r2SCAN meta-GGA gives LaRh$_{2}$Ga (No. 166) a real relative permittivity (n² − k²) at 633 nm of 0.65 and an imaginary dielectric function ε$_{2}$(633 nm) of 23.
r2SCAN meta-GGA predicts that Mg$_{4}$Ag$_{5}$Zn (No. 123) has an unscreened plasma frequency of 8.09 eV, a √⟨v_F²⟩ of 12.9 ×10⁵ m/s, an electrical resistivity times electron MFP of 9.94 ×10⁻¹⁶ Ω m², a lowest Drude plasma frequency of 7.70 eV, a maximum plasma frequency of 8.28 eV and a ρ × λ (best axis) of 9.41 ×10⁻¹⁶ Ω m².
r2SCAN+rVV10 gives CoAuTe$_{4}$ (No. 12) a formation enthalpy of -0.11 eV atom⁻¹.
r2SCAN+U gives AgUF6 (P42/mcm) a size of the spin moment per uranium atom with spin-orbit interaction included of 0.82 μB.
r2SCAN meta-GGA gives Sr$_{2}$Ca$_{3}$Rh$_{2}$ (No. 12) a Bader partial charge averaged over Sr sites of 1.10 e, a Bader partial charge averaged over Ca sites of 1.01 e and a Bader partial charge averaged over Rh sites of -2.62 e.
r2SCAN meta-GGA predicts that Rb$_{4}$NaF$_{6}$ (No. 167) has an unscreened plasma frequency of 0.30 eV, a √⟨v_F²⟩ of 0.24 ×10⁵ m/s, an electrical resistivity times electron MFP of 146 ×10⁻¹⁶ Ω m², a lowest Drude plasma frequency of 0.28 eV, a maximum plasma frequency of 0.34 eV and a ρ × λ (best axis) of 116 ×10⁻¹⁶ Ω m².
r2SCAN meta-GGA gives Co$_{5}$Zn (No. 12) a formation enthalpy of 0.03 eV atom⁻¹.
r2SCAN meta-GGA predicts that La$_{3}$Zn$_{3}$In$_{2}$ (No. 63) has a shear modulus of 28.6 GPa, a tensile modulus of 72.7 GPa, a Poisson's ratio of 0.27, a ρ of 6.73 g/cm3, an incompressibility K of 52.7 GPa and a Ranganathan–Ostoja-Starzewski anisotropy index of 0.45.